Computed values

At the r²SCAN level, Cl replacing Ni at the (110) twin boundary in NiSi with the MnP structure (substituting on the most open Ni site, one solute atom per 0.68 nm²) (remark: not checked against measurements; the solute relaxes over 1 Å off that site) shows an E_seg vs. substitutional solute in bulk NiSi (E_seg < 0: segregation favored) of -1.18 eV. At the RPBE+D4 level, Si substituting for Ni at the coincidence interface of Pnma NiSi(010) with two sheets of graphene (one antisite atom per 1.13 nm², matched at 4:21 surface cells, rotated by 12.6°, graphene strained by 2.4% and 1%) (remark: not checked against measurements; an idealized interface, with no sites tried inside the graphene) shows a ΔE_seg for the lowest-energy segregation site, bulk NiSi substitutional reference (negative = attractive) of -2.11 eV. At the r²SCAN level, Ni substituting for Si at the coincidence interface of Pnma NiSi(010) with Ta-terminated WC-type TaN(0001) (one antisite atom per 1.42 nm², matched at 5:19 surface cells, rotated by 7.4°, TaN strained by 3.5% and -3%) (remark: not checked against measurements; an idealized interface, with no sites tried inside the TaN) shows a ΔE_seg for the lowest-energy segregation site, bulk NiSi substitutional reference (negative = attractive) of -1.80 eV.